DFT results

rMS-RPBEl predicts that a (010)-oriented monoclinic Ag2HgGeS3Se surface (space group Cm, monoclinic) (film thickness 4.0 Å) has a theoretical electronic band gap of 2.09 eV.

HSE06 gives a neutral N vacancy (site 3 of 4) in monoclinic scandium indium gallium nitride (ScIn6GaN8) (space group C2/m, monoclinic) (32-site supercell) (remark: doubtful) a theoretical largest spacing between adjacent energy levels near the Fermi level of 0.569 eV.

PBEsol gives Ag substituting for Bi (6-fold site) in pilsenite (Bi4Te3) (space group R-3m) (1 in 16) a theoretical E_gap (HOMO-LUMO) of 0.000 eV.

HSE06 predicts that V3C (space group Cmcm) has a near-Fermi-level density of states (DOS, window half-width ≈ 0.2 eV) of 0.344 states/eV per atom.

HISS gives the (101) surface of PdS (space group P42/mmc) (15.1 Å film) a theoretical direct band gap of 1.858 eV. When bulk PdS (P42/m) is measured, the band gap is 1.6 eV.

MS1 gives a neutral N vacancy (next to 4 In) in monoclinic In4Al2N5As (space group Cm, monoclinic) (36 atoms per supercell, pure elements as reference) (remark: doubtful: it includes the strain energy of another functional's geometry) a formation enthalpy of 1.24 eV.

optB88-vdW predicts that monoclinic Ba3In2Bi4 intermetallic (space group C2/m, monoclinic) has a near-Fermi-level density of states (DOS, window half-width ≈ 0.2 eV) of 0.188 states/eV per atom.

rVV10 gives trigonal GaAlSeS (space group P3m1, trigonal) a single-crystal elastic constant C13 of 13.55 GPa, a single-crystal elastic constant C33 of 34.81 GPa, a single-crystal elastic constant C44 of 8.57 GPa and a VRH Poisson's ratio of 0.271.

HSEsol gives a (100) slab of tetragonal yttrium cobalt antimonide (YCoSb2) (space group P4/nmm, tetragonal) (film thickness 8.5 Å) (remark: doubtful) a workfunction of 3.94 eV.

optPBE-vdW gives substitutional Ba on the Cs site in rhombohedral cesium gadolinium sulfide (CsGdS2) (space group R-3m, rhombohedral) (1/7 substitution) (remark: doubtful) a total spin moment m_s of the cell of 48.46 μ_B and a highest spin magnetic moment among all atomic sites of 6.719 μ_B.

r²SCAN gives a (010) slab of orthorhombic indium gallium aluminum arsenide (In2GaAl2As5) (space group Imm2, orthorhombic) (film thickness 6.2 Å) a surface energy of 0.75 J/m².

LDA predicts that cubic TiAgCuAl intermetallic (space group F-43m, cubic) has a near-Fermi-level density of states (DOS, window half-width ≈ 0.4 eV) of 0.613 states/eV per atom.

HSE06+D3 predicts that a two-dimensional structure of monoclinic SnSSe (space group C2/m, monoclinic) (2L) has a nearest-neighbor distance averaged over all atoms of 2.608 Å, a height difference Δz between the highest and lowest atoms of 9.480 Å and an average interlayer distance d of 6.282 Å.

HSE06 predicts that substitutional S on the Br site (4-fold site) in orthorhombic rubidium copper bromide (RbCu2Br3) (space group Cmcm, orthorhombic) (1/12 substitution) has a lattice constant a of 9.860 Å, a b of 12.88 Å, a cell parameter along the c axis of 5.561 Å, a ⟨d⟩ from the doped site to its 4 NNs of 2.255 Å and a relative change in volume per atom of -1.953 %.

B3LYP predicts that substitutional Ag on the Mo site in tetragonal barium molybdate (1/4 substitution) has a theoretical largest spacing between adjacent energy levels near the Fermi level of 1.879 eV, a theoretical E_gap (HOMO-LUMO) of 1.879 eV, a total spin moment m_s of the cell of 3 μ_B and a highest spin magnetic moment among all atomic sites of 0.777 μ_B. In experiments on undoped BaMoO4 (scheelite, I41/a), the optical gap is 4.5 eV (powder, ball-milled 5 h at 500 rpm, crystallite size 24 nm, UV-Vis absorption).

HSE06 gives a (11-20) slab of trigonal radium gallium arsenide (RaGaAs) (space group P3m1, trigonal) (film thickness 10.9 Å) a surface energy of 0.37 J/m².

BEEF-vdW gives Pb substituting for Sc (site 2 of 5) in YSc5InN7 (space group R3m) (1 in 15) a total spin moment m_s of the cell of 0.939 μ_B and a highest spin magnetic moment among all atomic sites of 0.212 μ_B.

MS0 gives Sc4Pd4SnPb (space group P4/m) a near-Fermi-level density of states (DOS, window half-width ≈ 0.4 eV) of 0.492 states/eV per atom and a ΔH_mix relative to Sc2Pd2Sn (P4/mbm) and Sc2Pd2Pb (P4/mbm) of -0.256 meV atom⁻¹.

PET-MAD-S 1.6 (machine-learned potential) gives a neutral Te vacancy in monoclinic CdInGaSe2Te2 (space group C2, monoclinic) (35 atoms per supercell, pure elements as reference) a formation enthalpy of 2.26 eV.

r²SCAN gives substitutional Rh on the Pd site in L12 Pd3Sn (1/24 substitution) a lattice constant a of 4.005 Å, a ⟨d⟩ from the doped site to its 12 NNs of 2.822 Å and a relative change in volume per atom of -0.264 %.

r²SCAN predicts that MnMo11Ru4C8N8 (space group P3m1) has a lattice constant a of 5.759 Å and a cell parameter along the c axis of 11.14 Å.

HSE06 predicts that substitutional Se on the P site (next to 1 Al and 3 In) in trigonal InAl3P2As2 (space group P3m1, trigonal) (1/18 substitution) (remark: doubtful) has a total spin moment m_s of the cell of 1 μ_B.

PBEsol gives a (110) slab of tetragonal TiW8 intermetallic (space group I4/mmm, tetragonal) (film thickness 6.7 Å) a near-Fermi-level density of states (DOS, window half-width ≈ 0.2 eV) of 0.953 states/eV per atom.

HSE06 gives a (010) slab of monoclinic CaAg3Ga3 intermetallic (space group P21/m, monoclinic) (film thickness 10.9 Å) (remark: doubtful: it includes the strain energy of another functional's geometry) a surface energy of 0.74 J/m².

GW (G0W0@r2SCAN) predicts that a neutral As-on-In antisite defect in orthorhombic indium gallium arsenide (InGa3As4) (space group Pmm2, orthorhombic) (32-site supercell) has a theoretical largest spacing between adjacent energy levels near the Fermi level of 0.551 eV and a theoretical E_gap (HOMO-LUMO) of 0.551 eV. When In0.25Ga0.75As (alloy, F-43m) is measured, the band gap is 1.18 eV (film, strained on GaAs, optical measurement).

PBEsol+DMFT predicts that Se substituting for Ti in 1T-TiS2 (space group P-3m1) (1 in 9) has a maximum long-time d-shell magnetic moment in the paramagnetic phase of 0.060 μ_B and a maximum instantaneous local moment of a d shell of 1.446 μ_B.

vdW-DF2 gives a (010) surface slab of Pt5Ni intermetallic (~12 Å thick, outermost Pt replaced by Pd) a near-Fermi-level density of states (DOS, window half-width ≈ 0.2 eV) of 1.689 states/eV per atom, a degree of spin polarisation around E_F of -28.93 % and a highest spin magnetic moment among all atomic sites of 0.698 μ_B.

MS1 gives a (001) slab of tetragonal yttrium scandium silicide (YScSi) (space group I4/mmm, tetragonal) (film thickness 7.6 Å) (remark: doubtful: it includes the strain energy of another functional's geometry) a surface energy of 0.97 J/m².

r²SCAN gives a (110) slab of tetragonal Y2PdGa intermetallic (space group P4/mmm, tetragonal) (film thickness 12.4 Å) a nearest-neighbor distance averaged over all atoms of 2.963 Å, a z_max − z_min of the slab's atomic positions of 10.15 Å and a smallest interatomic separation of 2.810 Å.

EAM (force field) predicts that tetragonal Pt3AuPd2Cu6 intermetallic (space group I4mm, tetragonal) (remark: doubtful: it relaxed to a cell whose proportions differ from the given one's by over 8%) has a V/N of 13.2 Å3/atom.

r²SCAN gives Cd substituting for Ga (site 4 of 4) in Ga7N2P5 (space group I-4m2) (2.86% Cd) a lattice constant a of 3.678 Å, a cell parameter along the c axis of 36.18 Å, a ⟨d⟩ from the doped site to its 4 NNs of 2.458 Å and a relative change in volume per atom of 0.607 %.

BEEF-vdW gives a (001)-oriented monoclinic Ba4TeI4 surface (space group C2/m, monoclinic) (film thickness 10.3 Å) a near-Fermi-level density of states (DOS, window half-width ≈ 0.2 eV) of 0.551 states/eV per atom.